DFT results

crystal, space group, system, method, remark, result, observed
VNbMo2O10, P4mm, -, DFT-PBE, -, N(E) within ~0.4 eV of EF 0.250 states/eV per atom; spin polarization P close to the Fermi level -10.12 %; maximum site-projected spin moment 0.545 Bohr magnetons, -
klockmannite CuSe, -, "biaxial ε∥ = -0.75%, (0001) plane", DFT-PBEsol, -, N(E) within ~0.4 eV of EF 0.322 states/eV per atom, -
tetragonal NiFeVSi, "I4̄m2, No. 119", 16 GPa, DFT-PBEsol, -, N(E) within ~0.4 eV of EF 1.161 states/eV per atom; maximum site-projected spin moment 0.000 Bohr magnetons, -
monoclinic TiNbSi₄, "C2/m, No. 12", "biaxial ε∥ = -0.75%, (001) plane", DFT (LDA), -, N(E) within ~0.4 eV of EF 0.383 states/eV per atom; total energy per atom referenced to zero strain 1.483 meV/atom; average of the two in-plane principal stresses (tension taken as positive) -2.079 GPa, -
tetragonal Cu₃Ba₂LuO₆, "P4/mmm, No. 123", "+2.4% [001] uniaxial strain, lateral dimensions fixed", DFT-PBE, doubtful, N(E) within ~0.4 eV of EF 0.268 states/eV per atom, -
monoclinic MoTiZr₂S₈, "P2/m, No. 10", +1% uniaxial strain parallel to [100], rev-vdW-DF2, -, N(E) within ~0.4 eV of EF 0.406 states/eV per atom; total energy per atom referenced to zero strain 0.786 meV/atom; uniaxial stress (tension positive) 1.334 GPa, -
cubic Ge₃Sb₄, "Fd3̄m, No. 227", -, optB88-vdW, -, N(E) within ~0.4 eV of EF 0.719 states/eV per atom; elastic modulus C11 42.25 GPa; elastic modulus C12 40.98 GPa; elastic modulus C44 -1.60 GPa, -
tetragonal Cu₉AlPt₂, "P4/mmm, No. 123", -, DFT (LDA), -, N(E) within ~0.4 eV of EF 0.313 states/eV per atom, -
orthorhombic TiZr₂MoSi₈, "Amm2, No. 38", -, DFT (r2SCAN), -, N(E) within ~0.4 eV of EF 0.415 states/eV per atom, -
orthorhombic HgMg₅O₆, "Cmmm, No. 65", 5 GPa, DFT (r2SCAN), -, N(E) within ~0.4 eV of EF 0.014 states/eV per atom, -
orthorhombic W₃NbS₈, "Pmm2, No. 25", +2.4% uniaxial strain parallel to [001], r2SCAN+rVV10, -, N(E) within ~0.4 eV of EF 0.213 states/eV per atom, -
monoclinic Sn₄SSeTe₆, "Pm, No. 6", at the lattice parameters of Mo₄SSeTe₆, WC, -, N(E) within ~0.4 eV of EF 0.526 states/eV per atom, -
hexagonal WTa₂Hf₃N₆, "P6̄, No. 174", +1.2% uniaxial strain parallel to [11̄00], DFT-PBE, -, N(E) within ~0.4 eV of EF 0.232 states/eV per atom; total energy per atom referenced to zero strain 1.945 meV/atom; uniaxial stress (tension positive) 4.511 GPa, -
hexagonal Mn₂Ta, "P6₃/mmc, No. 194", "biaxial ε∥ = +1.6%, (0001) plane", DFT (LDA), -, N(E) within ~0.4 eV of EF 1.476 states/eV per atom, -
tetragonal Sn₃HfSe₈, "I4̄2m, No. 121", -, DFT-PBE, -, N(E) within ~0.4 eV of EF 0.329 states/eV per atom, -
zeta phase Zn₁₃Fe, -, -, DFT-PBE, -, N(E) within ~0.4 eV of EF 0.280 states/eV per atom, -
monoclinic VTiO₄, "P2₁/c, No. 14", -1.6% uniaxial strain parallel to [100], DFT-PBE, -, N(E) within ~0.4 eV of EF 0.423 states/eV per atom; spin polarization P close to the Fermi level 89.99 %; maximum site-projected spin moment 0.940 Bohr magnetons; total energy per atom referenced to zero strain 1.750 meV/atom; uniaxial stress (tension positive) -3.100 GPa, -
orthorhombic Cu₂MgO₃, "Cmc2₁, No. 36", -, DFT-PBE, -, N(E) within ~0.4 eV of EF 0.802 states/eV per atom; spin polarization P close to the Fermi level -46.59 %; maximum site-projected spin moment 0.577 Bohr magnetons, Cu2MgO3 (Pmmn): ordered moment 0.32 μB (for Cu)
hexagonal V₃Ta₂Si, "P6₃/mmc, No. 194", -, DFT-PBEsol, -, N(E) within ~0.4 eV of EF 1.016 states/eV per atom, -
orthorhombic NbIr₂FeO₈, "Imm2, No. 44", -, DFT (LDA), -, N(E) within ~0.4 eV of EF 0.446 states/eV per atom; spin polarization P close to the Fermi level -20.46 %; maximum site-projected spin moment 0.787 Bohr magnetons, -
orthorhombic GaCuSe₂, "Pmn2₁, No. 31", -, r2SCAN+D3(BJ), -, N(E) within ~0.4 eV of EF 0.052 states/eV per atom, -
hexagonal Ni₇Si₄, "P6̄m2, No. 187", "biaxial ε∥ = +0.5%, (0001) plane", DFT (r2SCAN), -, N(E) within ~0.4 eV of EF 0.464 states/eV per atom, -
orthorhombic ReVMo₂S₈, "Pmm2, No. 25", -, DFT (LDA), -, N(E) within ~0.4 eV of EF 0.360 states/eV per atom, -
hexagonal Sn₃Sc₅, "P6₃/mcm, No. 193", at the lattice parameters of Ti₅Sn₃, LDA (VWN), -, N(E) within ~0.4 eV of EF 0.773 states/eV per atom, -